Calculations on a complex of a S atom occupying an O lattice site and Li in an interstitial position (S_O–Liᵢ) in m-HfO₂ with HSE06 (remark: some electrons of S_O–Li_i(-1) may be the host's own; a level of S_O–Li_i may be missing; shallow levels aren't counted) yield a q_min (most negative stable charge) of -1 e. With HSE06, we obtain for a complex of a Sr atom occupying a Zr lattice site and a Ta atom occupying a Zr lattice site (Sr_Zr–Ta_Zr) in monoclinic ZrO₂ (remark: shallow levels aren't counted) a q_min (most negative stable charge) of -2 e. With HSE06, we obtain for a complex of the Al vacancy and H in an interstitial position (V_Al–Hᵢ) in α-Al₂O₃ (remark: the host may rearrange around v_Al–H_i(-4); v_Al–H_i(-4) may not be converged; shallow levels aren't counted) a q_min (most negative stable charge) of -4 e. With HSE06, we obtain for a complex of a Mg atom occupying a Hf lattice site and a Sr atom occupying a Hf lattice site (Mg_Hf–Sr_Hf) in ordered Hf₀.₅Zr₀.₅O₂ in Pc, no. 7 (alloy with ordered site occupancy) (remark: shallow levels aren't counted) a q_min (most negative stable charge) of -4 e. With HSE06, we obtain for Mg on Ga's site next to Zn on Ga's site in beta-Ga2O3 in C2/m (remark: shallow levels aren't counted) a q_min (most negative stable charge) of -2 e. With HSE06, we obtain for a complex of the Ge vacancy and H in an interstitial position (V_Ge–Hᵢ) in zinc-blende Si₀.₅Ge₀.₅ (alloy with ordered site occupancy) (remark: v_Ge–H_i(-2) can rearrange into a lower defect; shallow levels aren't counted) a q_min (most negative stable charge) of -2 e. Calculations on C on Ga's site next to interstitial F in wurtzite GaN in P63mc with HSE06 (remark: C_Ga–F_i can rearrange into a lower defect; shallow levels aren't counted) yield a q_min (most negative stable charge) of 0 e. Calculations on Al on Zn's site next to a vacancy of Te in ZnTe in F-43m with HSE06 (remark: the host may rearrange around Al_Zn–v_Te(-1); Al_Zn–v_Te can rearrange into a lower defect; shallow levels aren't counted) yield a q_min (most negative stable charge) of -1 e. With HSE06, we obtain for a complex of a Na atom occupying a Ca lattice site and the Ca vacancy (Na_Ca–V_Ca) in CaF₂ in Fm3̄m, no. 225 (remark: Na_Ca–v_Ca(-3) may not be converged; shallow levels aren't counted) a q_min (most negative stable charge) of -3 e. Calculations on a complex of an Al atom occupying a Si lattice site and a Hf atom occupying a Si lattice site (Al_Si–Hf_Si) in beta-Si₃N₄ with HSE06 (remark: some electrons of Al_Si–Hf_Si(-3) may be the host's own; shallow levels aren't counted) yield a q_min (most negative stable charge) of -3 e. With HSE06, we obtain for a complex of an Al atom occupying a Ge lattice site and the O vacancy (Al_Ge–V_O) in quartz-type GeO₂ (remark: shallow levels aren't counted) a q_min (most negative stable charge) of -1 e. With HSE06, we obtain for a complex of a Mg atom occupying a Si lattice site and a Mg atom occupying a Si lattice site (Mg_Si–Mg_Si) in 4H-SiC (remark: Mg_Si–Mg_Si(-4) may not be converged; Mg_Si–Mg_Si can rearrange into a lower defect; shallow levels aren't counted) a q_min (most negative stable charge) of -4 e.